Computed values

r2SCAN+rVV10 predicts that cation–anion codoped Pca2₁ ZrO2 (Ta on 12.5% of cation sites, N on 6.25% of anion sites) (σ = 0, one Zr28Ta4O60N4 SQS supercell, coherent polarization reversal with polar/spacer layer exchange) has an average anion displacement relative to the cations of 0.570 Å and a path-averaged dynamical charge of the anion of -2.04 e.
RPBE//rev-vdW-DF2 gives adsorbed CH3N(C)CH3 on Co(0001) (remark: the same calculation in rev-vdW-DF2 missed its lab check) a formation energy taking CH4(g), NH3(g) and H2(g) as reference states of 3.75 eV.
a collision-limit estimate on ωB97M(2)//PBE0-D3(BJ) gives the gas-phase reaction AgCl(PEt3) → AgCl + PEt3 (remark: not checked against measurements) a common logarithm of an upper bound on the high-pressure-limit rate constant in s⁻¹ at 200 °C of -3.5, a common logarithm of an upper bound on the high-pressure-limit rate constant in s⁻¹ at 300 °C of 0.3 and a common logarithm of an upper bound on the high-pressure-limit rate constant in s⁻¹ at 400 °C of 3.0.
r2SCAN + T-matrix and Boltzmann transport gives Ta on Al's site in wurtzite AlN (P63mc) (charge +2, no free-carrier scattering, 1e20 defects/cm³) (remark: this method missed its lab check on dopants that give free carriers) a mean rate of pure mass-difference scattering of phonons by defects at 2 THz of 6.8 ns⁻¹, a mean rate of pure mass-difference scattering of phonons by defects at 3 THz of 110 ns⁻¹, a mean rate of pure mass-difference scattering of phonons by defects at 4 THz of 560 ns⁻¹, a mean rate of pure mass-difference scattering of phonons by defects at 6 THz of 90 ns⁻¹, a mean rate of pure mass-difference scattering of phonons by defects at 8 THz of 56 ns⁻¹ and a mean rate of pure mass-difference scattering of phonons by defects at 12 THz of 76 ns⁻¹.